* melilite-type Eu2MnSi2O7: r²SCAN+U centroid of the Eu-projected phonon DOS 92 1/cm, centroid of the Mn-projected phonon DOS 206 1/cm, centroid of the Si-projected phonon DOS 581 1/cm, centroid of the O-projected phonon DOS 461 1/cm
* K7TaAs4 in Pmn21, orthorhombic: r²SCAN+rVV10 and r²SCAN effective e33 along the optimum direction 0.30 C/m2, longitudinal d_max 12.7 pC/N, largest shear piezoelectric strain coefficient 17.2 pC/N, hydrostatic d coefficient magnitude 6.0 pC/N, maximum longitudinal piezoelectric voltage coefficient 132 mV m/N, square of the maximum thickness-mode electromechanical coupling factor 3.2 %
* B-gadolinium oxide: DFT (r2SCAN) percentage change in lattice constant a for a volume change of 1% 0.52, percentage b-axis strain at 1% volumetric strain 0.20, relative change in cell parameter c (%) for a relative volume change of 1% 0.31
* Dy2O2S in P-3m1, holes: r²SCAN + SOC S (900 K, doping 1e+18 cm⁻³) 727 μV/K, S (900 K, doping 1e+19 cm⁻³) 529 μV/K, S (900 K, doping 1e+20 cm⁻³) 333 μV/K, S (900 K, doping 1e+21 cm⁻³) 148 μV/K
* YCrO4F in C2/m, monoclinic: DFT (r2SCAN) volume 14.9 Å3/atom
* CuCo4GaSe8 in F-43m, cubic: DFT (r2SCAN) centroid of the Cu-projected phonon DOS 130 1/cm, centroid of the Co-projected phonon DOS 244 1/cm, centroid of the Ga-projected phonon DOS 175 1/cm, centroid of the Se-projected phonon DOS 181 1/cm
* CuMgInTe3 in Cm, monoclinic: r²SCAN and r²SCAN+rVV10 (remark: signs depend on the cell's orientation) electro-optical coefficient r53 3.81 pm/V, electro-optical coefficient r33 1.45 pm/V, electro-optical coefficient r13 -0.83 pm/V, electro-optical coefficient r51 -0.58 pm/V
* zinc aluminum selenide in Fd-3m, cubic, at 600 kelvin: DFT (r2SCAN) wavenumber below which modes carry 50% of the heat in a polycrystal with 100 nm grains 62 1/cm, wavenumber below which modes carry 90% of the heat in a polycrystal with 100 nm grains 147 1/cm